DFT results

alpha-Al2O3 in R-3c, C on Al's site next to Hf on Al's site, charge +1, spin 1/2, about C3 symmetry, nucleus: O with 4 Al at 1.84 to 2.00 Å, 3.86 Å from the atom with the most spin, mean of 3 alike
functional: hybrid DFT (HSE06)
remark: this charge is never the stable one
smallest-magnitude principal value of the ¹⁷O hyperfine tensor: -5.51 MHz
¹⁷O A-tensor eigenvalue of intermediate magnitude: -5.53 MHz
¹⁷O A-tensor eigenvalue of largest magnitude: -7.89 MHz
core spin-polarisation contribution to A_iso(¹⁷O): 0.42 MHz

ZrHfO4 in No. 7, Mg-W pair (Mg_Hf–W_Hf), polar orthorhombic phase, Hf and Zr in alternate (001) planes, charge -2, spin 1, about C1 symmetry, nucleus: O with 1 W at 2.06 Å, 1 Hf at 2.13 Å and 1 Zr at 2.14 Å, 2.06 Å from the atom with the most spin
functional: hybrid DFT (HSE06)
smallest-magnitude principal value of the ¹⁷O hyperfine tensor: 0.79 MHz
¹⁷O A-tensor eigenvalue of intermediate magnitude: -0.81 MHz
¹⁷O A-tensor eigenvalue of largest magnitude: 6.77 MHz
core spin-polarisation contribution to A_iso(¹⁷O): 1.71 MHz

hexagonal La2O3 in P-3m1, Mn on La's site, charge +2, spin 1, about C3v symmetry, nucleus: O with 6 La at 2.46 to 2.86 Å, 5.83 Å from the atom with the most spin, mean of 3 alike
functional: hybrid DFT (HSE06)
smallest-magnitude principal value of the ¹⁷O hyperfine tensor: -0.23 MHz
¹⁷O A-tensor eigenvalue of intermediate magnitude: -0.23 MHz
¹⁷O A-tensor eigenvalue of largest magnitude: -0.80 MHz
core spin-polarisation contribution to A_iso(¹⁷O): 0.11 MHz

alpha-quartz GeO2 in P3121, Y on Ge's site next to a vacancy of O, charge 0, spin 1/2, about C1 symmetry, nucleus: O with 2 Ge at 1.76 to 1.78 Å, 2.57 Å from the atom with the most spin
functional: hybrid DFT (HSE06)
remark: this charge is never the stable one
smallest-magnitude principal value of the ¹⁷O hyperfine tensor: -92.1 MHz
¹⁷O A-tensor eigenvalue of intermediate magnitude: -92.4 MHz
¹⁷O A-tensor eigenvalue of largest magnitude: -123 MHz
core spin-polarisation contribution to A_iso(¹⁷O): 6.68 MHz